Computed values

* trigonal BiF3 (space group P-3c1): HSE06 theoretical band gap 6.9 eV
* orthorhombic MnSiN2 (space group Pna2_1): HSE06 theoretical direct band gap 4.36 eV
* TlCuF5 (space group C2/c): r²SCAN+U formation energy per atom -1.9 eV atom⁻¹
* tetragonal Pt2AuZn2 (space group P4/mbm): r2SCAN average atomic basin volume of platinum from Bader analysis 18.4 Å³, average atomic basin volume of gold from Bader analysis 19.3 Å³, average atomic basin volume of zinc from Bader analysis 10.6 Å³
* KPbScCl6 (space group P-31c): r²SCAN+rVV10 electron DOS mass mde 37 m_0, Nc at 300 K 5.6e+21 cm^-3, spacing of the two lowest CBs 0.00 eV, hole mass 11 m_0, mh* (DOS) 16 m_0, Nv at 300 K 1.6e+21 cm^-3
* monoclinic Ru2Re(NH3)10Cl10 (space group C2/m): r²SCAN+rVV10 formation energy per atom -0.6 eV atom⁻¹
* monoclinic Ca5Ir2Zn5 (space group C2/m): r2SCAN Im ε_inter at ħω = 0.5 eV 83, Im ε_inter at ħω = 0.75 eV 48, Im ε_inter at ħω = 1 eV 30, Im ε_inter at ħω = 1.25 eV 20, Im ε_inter at ħω = 1.5 eV 15, Im ε_inter at ħω = 2 eV 11
* hexagonal La2Pd2GeAs (space group P-6m2): r2SCAN bulk modulus 95 GPa